DFT results

Calculations on the Ca-Pd-Ga compound Ca2Pd3Ga (space group R-3m) with HSE06 yield a formation enthalpy of -0.90 eV/atom.

Calculations on K3Pb2Cl8 (potassium lead chloride) (space group P-1) with PBEsol yield a D(E) averaged from about 0.4 eV below to about 0.4 eV above EF of 0.313 states/eV per atom.

With HSE06, we obtain for a fluorine dopant on a carbon site (FC) in Ti3TaC2 (titanium tantalum carbide) (space group P6_3/mmc) (1 out of 16) a substitution energy of -1.85 eV.

Calculations on a neutral indium-on-arsenic antisite (InAs) in GaIn2AsSb2 (space group P-4m2) (24-atom simulation cell, with respect to the elemental phases) with BEEF-vdW (remark: doubtful: it includes the strain energy of another functional's geometry) yield a formation energy E_f of 1.87 eV.

With PBEsol, we obtain for the (001) surface of Ti4CrN5 (space group I4/mmm) (10.4 Å film) (remark: not the ground state) a work function of 3.00 eV.

Calculations on the (001) surface of Mn-Co-Pt compound Mn6Co5Pt (space group Immm) (d_slab = 18.2 Å) with PBEsol yield a work function of 4.69 eV.

With r²SCAN, we obtain for VCo2Ge (vanadium cobalt germanide) (space group I4/mmm) a volume per atom of 11.7 Å³/atom.

With HISS, we obtain for the (110) surface of half-Heusler LuPtSb (space group F-43m) (13.7 Å film) a theoretical bandgap energy of 0.00 eV.

Calculations on the (010) surface of Hg3S2Se (space group Cmc21) (7.3 Å film) with r²SCAN yield an electron affinity χ of 4.76 eV.

Calculations on a nitrogen dopant on an oxygen site (NO) (site 4 of 7) in Mg4Zn3O7 (magnesium zinc oxide) (space group Imm2) (14.3% N-doped) with optB86b-vdW+U yield a theoretical largest gap near EF of 2.289 eV and a theoretical occupied-unoccupied gap of 0.000 eV.

With SCAN, we obtain for a selenium dopant on a chlorine site (SeCl) (site 2 of 3) in TcCl3 (technetium chloride) (space group R-3m) (1 out of 18) a total spin magnetic moment of the cell of 1 μB and a max. atomic spin moment ms of 0.427 μB.

With LDA, we obtain for the Pd-Au-Cu-Zn compound PdAu2Cu2Zn2 (space group C2/m) a D(E) averaged from about 0.4 eV below to about 0.4 eV above EF of 0.298 states/eV per atom.

With vdW-DF, we obtain for Ga substituting for Zn in ZnGeO3 (space group Pnma) (1 in 8) (remark: doubtful: it includes the strain energy of another functional's geometry) a substitution energy of 0.39 eV.

With HSE12s, we obtain for TiO (space group P-62m) a D(E) averaged from about 0.4 eV below to about 0.4 eV above EF of 0.078 states/eV per atom.

Calculations on a neutral Rh vacancy in Ca2IrRh3 (space group R-3m) (24-atom cell, from the pure elements) with optB88-vdW (remark: doubtful: it includes the strain energy of another functional's geometry) yield a formation energy E_f of 1.46 eV.

Calculations on a neutral tellurium-on-manganese antisite (TeMn) in MnTe2 (manganese telluride) (space group Cmcm) (Mn-rich environment, 24 atoms per supercell) with r²SCAN+rVV10 (remark: doubtful: it includes the strain energy of another functional's geometry) yield a formation energy E_f of 2.83 eV.

Calculations on a neutral manganese monovacancy (VMn) (site 3 of 3) in BaMnO3 (barium manganese oxide) (space group R3m) (periodic cell with 30 atoms) with HSE06 yield a theoretical largest gap near EF of 1.521 eV, a theoretical occupied-unoccupied gap of 0.457 eV, a total spin magnetic moment of the cell of 5 μB and a max. atomic spin moment ms of 2.927 μB.

With HSE06, we obtain for a neutral iron-on-aluminum antisite (FeAl) (12-fold site) in Zr-Fe-Al compound ZrFe4Al8 (space group I4/mmm) (26-atom simulation cell, with respect to the elemental phases) (remark: doubtful: it includes the strain energy of another functional's geometry) a formation energy E_f of -0.12 eV.

With rev-vdW-DF2, we obtain for HgIrCl6 (space group C2) a magnetization M of 0.05 μ_B/atom.

Calculations on the (100) surface of NbFe4B2 (niobium iron boride) (space group Cmmm) (d_slab = 6.7 Å) with PBEsol yield a specific surface energy of 3.57 J/m2.

Calculations on a neutral aluminum-on-gallium antisite (AlGa) in a sheet of GaAlSe3 (gallium aluminum selenide) (periodic cell with 30 atoms) with r²SCAN (remark: doubtful) yield an ionisation energy of 6.60 eV.

Calculations on the Ti-Ru-Au compound Ti2RuAu (space group P4/mmm) with r²SCAN yield a theoretical bandgap energy of 0.00 eV.

With AM05, we obtain for a selenium dopant on a chlorine site (SeCl) in BaH2O7Cl2 (space group C2/c) (1 out of 4) (remark: doubtful: it includes the strain energy of another functional's geometry) a substitution energy of -1.45 eV.

With HSE06, we obtain for a neutral Rh-on-Cu antisite (site 2 of 2) in BaRhCu2 (space group R3m) (32-atom cell) (remark: doubtful: the average over energy may be far from the value at the Fermi level itself, and can even change the other way) a D(E) averaged from about 0.4 eV below to about 0.4 eV above EF of 0.381 states/eV per atom.

With PBEsol, we obtain for the (110) surface of CdCu2SiS2Se2 (space group Fmm2) (d_slab = 8.3 Å) a specific surface energy of 0.65 J/m2.

With PBEsol, we obtain for a lithium dopant on an aluminum site (Li_Al) (site 2 of 2) in D022 Al3V (1 out of 27) (remark: doubtful: the average over energy may be far from the value at the Fermi level itself, and can even change the other way) a D(E) averaged from about 0.4 eV below to about 0.4 eV above EF of 0.367 states/eV per atom.

With PBEsol, we obtain for the (010) surface of Bi4SeTe5 (space group C2/m) (8.7 Å film) an ionisation energy of 4.90 eV.

With HSE06, we obtain for Pb3ZnSTe2Se (space group Pm) a CBM effective mass of 0.26 m_e.

With r²SCAN, we obtain for the Mn-Co compound Mn2Co5 (space group C2/m) a D(E) averaged from about 0.4 eV below to about 0.4 eV above EF of 0.846 states/eV per atom, a spin polarization near the Fermi level of -38.85 % and a max. atomic spin moment ms of 3.274 μB.

Calculations on a neutral ruthenium-on-tungsten antisite (RuW) (site 3 of 3) in Ta-W-Ru compound Ta6W5Ru (space group Immm) (24-atom simulation cell, with respect to the elemental phases) with r²SCAN+SOC (remark: doubtful: it includes the strain energy of another functional's geometry) yield a formation energy E_f of -0.97 eV.

With HSE06, we obtain for a neutral silicon monovacancy (VSi) (7-fold site) in Ti2Si3 (titanium silicide) (space group P6_3/mmc) (Si-rich environment, 40 atoms per supercell) (remark: doubtful: it includes the strain energy of another functional's geometry) a formation energy E_f of 2.27 eV.

With PBEsol, we obtain for a gold dopant on a magnesium site (AuMg) (site 2 of 2) in Mg2ZnWO6 (magnesium zinc tungsten oxide) (space group R3) (1 out of 8) a substitution energy of 7.56 eV.